{"formula": "Ag2CdSnTe2Se2", "sg": "Fmm2", "xc": "HSEsol", "magnetic moment per atom [μB per atom]": 0.00}
{"formula": "Co3Ge7", "sg": "Im-3m", "xc": "r²SCAN", "magnetic moment per atom [μB per atom]": 0.00}
{"formula": "cubic BaIn2O4", "sg": "Fd-3m", "xc": "r²SCAN", "mass density [g/cm³]": 6.36, "energy relative to the most stable decomposition products [meV atom⁻¹]": 65, "cohesive energy per atom [eV per atom]": 4.69}
{"formula": "Ge3As2Se3", "sg": "P21", "xc": "r2SCAN+rVV10", "computed direct band gap [eV]": 1.26}
{"formula": "monoclinic CrO7V2", "sg": "C2/c", "xc": "r²SCAN", "remark": "the magnetic order is undecided", "magnetic moment per atom [μB per atom]": 0.20}
{"formula": "hexagonal B2Mg3N4", "sg": "P-6", "xc": "r²SCAN", "magnetic moment per atom [μB per atom]": 0.00}
{"formula": "tetragonal H7Li10Rh2", "sg": "P4/mmm", "xc": "r²SCAN", "magnetic moment per atom [μB per atom]": 0.00}
{"formula": "orthorhombic gallium monoxide (GaO)", "sg": "Pnnm", "xc": "r2SCAN+rVV10", "G-modulus [GPa]": 41.1, "Young's modulus (Y) [GPa]": 90.8}